First-principles data

* B$_{2}$V$_{3}$ in P4/mbm, #127, substitutional lanthanum on the vanadium site ($\mathrm{La_{V}}$) (12-fold site), 1 of 18 replaced: DFT (r2SCAN) average DOS within approximately ±0.4 eV of the Fermi level 0.371 states/eV per atom
* Ag$_{2}$GaSnSr in I4mm, #107, neutral gallium-on-silver antisite defect ($\mathrm{Ga_{Ag}}$), 25-atom supercell: DFT (PBEsol) average DOS within approximately ±0.4 eV of the Fermi level 0.387 states/eV per atom